Crystal & Symmetry & System & Method & Remark & Result \\
\hline
RbAlF$_4$(100) & P4/mbm & F termination above RbAlF$_2$, from the bulk band edges & r2SCAN & - & E$_{vac}$ − E$_{VBM}$ 8.3 eV \\
Si$_2$ON$_2$ & Cmc2$_1$ & Cl$_{O}$ defect, in the growth that favours it most & r2SCAN with HSE06 band edges & further charges may be stable & defect formation energy at the valence band maximum (q = 0) 3.86 eV; defect formation energy at the valence band maximum (q = -1) 7.04 eV \\
Sr$_3$MgIrO$_6$(10$\bar{1}$1) & R$\bar{3}$c & Sr termination above O & r2SCAN & - & vacuum work function 3.0 eV \\
zinc blende CdTe & - & migration of the tin interstitial, 2+ charge state & RPA+ on HSE06's orbitals & this method missed its lab check & 3D migration barrier 0.81 eV \\
ordered Mg$_{0.125}$Cd$_{0.875}$Te & F$\bar{4}$3m & migration of the magnesium interstitial, ion charge: 2, path: the easiest & HSE06 on a learned potential's paths & - & barrier height for migration 0.67 eV \\
Cs$_3$AsSe$_4$(001) & Pnma & Se termination above 2 Cs & r2SCAN+rVV10 & - & scalar surface stress ½ Tr f (positive if tensile) 0.2 N/m \\
Dy$_3$CuGeSe$_7$ & P6$_3$ & Mg$_{Cu}$ defect & r2SCAN with HSE06 band edges & 4f levels left out & (+/0) level relative to the valence band maximum 2.01 eV; (+/0) level's depth below the conduction band minimum 0.02 eV \\
Ir$_x$Ti$_{1-x}$O$_2$ (x = 0.75) & P4$_2$/mnm & random mixed crystal & r2SCAN & Its Ir was calculated without spin, though such an ion may have a moment. In our three tests the state with spin was the lower, so these values may be a wrong state's & average nearest-neighbor distance d(Ir–O) 1.98 Å; average nearest-neighbor distance d(Ti–O) 1.96 Å \\
Mg$_2$TaN$_3$(110) & C2/c & MgN termination above Mg & r2SCAN & - & scalar surface stress ½ Tr f (positive if tensile) -0.5 N/m \\
Ba$_2$Sc$_2$Si$_2$O & I4/mmm & - & HSE06 & - & computed monolayer bandgap E$_g$ 0.00 eV \\
SrAu$_2$S$_2$ & I4$_1$/amd & Vac$_{Au}$ defect, in the growth that favours it most & r2SCAN+rVV10 with HSE06 band edges & - & defect formation energy at the valence band maximum (q = +1) 0.63 eV; defect formation energy at the valence band maximum (q = -1) 1.51 eV \\
Ca$_2$BiF & P2$_1$/c & C$_{Bi}$ defect & r2SCAN+rVV10 with HSE06 band edges & further charges may be stable & (0/-) level relative to the valence band maximum 0.47 eV; (0/-) level's depth below the conduction band minimum 1.09 eV \\
Pt$_x$Ag$_{1-x}$S (x = 0.733) & P4$_2$/mmc & random mixed crystal & r2SCAN & - & average nearest-neighbor distance d(Pt–S) 2.33 Å; average nearest-neighbor distance d(Ag–S) 2.47 Å \\
CaZnO$_2$(001) & Pnma & O termination above Zn, from the bulk band edges & HSE06 & - & electron affinity (EA) 4.1 eV \\
NbReSi & Ima2 & (011) surface, ending in half a plane of Nb over 2 Nb and, on the other side, ending in half a plane of Nb over Nb and 2 Si & r2SCAN & - & mean E$_{surf}$ 2.97 J/m²; mean tensile surface stress averaged over in-plane directions 3.0 N/m \\
ZrNiAl(0001) & P$\bar{6}$2m & Ni$_2$Al$_3$ termination above Zr$_3$Ni and, on the other side, Zr$_3$Ni termination above Ni$_2$Al$_3$ & r2SCAN & - & mean E$_{surf}$ 2.17 J/m²; mean tensile surface stress averaged over in-plane directions 2.6 N/m \\